First-principles data

Sc4InAlN6 in P2/m, neutral Sc vacancy (site 1 of 2), 24-atom cell, from the pure elements
functional: PBEsol
formation energy: 9.08 eV

silver manganese titanium sulfide (AgMnTiS4) in #74
functional: PBEsol
a: 7.052 Å
lattice parameter b: 7.204 Å
unit cell dimension c: 10.06 Å

NiPtO3 in R-3, (11-20) surface, 7.7 Å film
functional: r²SCAN+rVV10
remark: not the ground state
net spin moment: 0.27 μB/atom

intermetallic GdPdBi in #216
functional: r2SCAN
formation enthalpy: -1.02 eV/atom

intermetallic Fe5Pt3Ni2 in #123
functional: PBEsol+DMFT
largest persistent d-electron local moment in the paramagnet: 2.439 μ_B
maximum instantaneous local moment of a d shell: 2.719 μ_B

CoPt2Al4 in R-3m, (0001) surface, 6.8 Å film
functional: r²SCAN+SOC
surface energy γ: 1.56 J/m2

BeGeN2 in Pna21, (100) surface, 5.1 Å film
functional: HSE06
avg. NN distance rNN: 1.643 Å
separation of the film's two opposite outermost atomic planes: 3.404 Å
minimum atomic pair distance r_min: 1.568 Å

calcium hafnium tantalum nitride (Ca3Hf2TaN6) in #12, (100) surface, film 13.9 angstroms in thickness
functional: HSE06
WF: 1.51 eV

Al2PAs in #21, point defect Ge_As (site 1 of 2), 1/12 substitution
functional: r2SCAN
substitution energy: 2.41 eV

CsBr3 in R-3m
functional: HISS+SOC
theoretical energy gap: 3.70 eV

SrAg2Al3 in P6/mmm, Zn substituting for Ag, 1 in 12
functional: HSEsol
remark: doubtful
D(E) averaged from about 0.4 eV below to about 0.4 eV above EF: 0.210 states/eV per atom

In2Ga2PAs3 in #38
functional: HSE06
theoretical largest energy gap near the Fermi level: 0.817 eV
theoretical ε(lowest unoccupied) − ε(highest occupied): 0.817 eV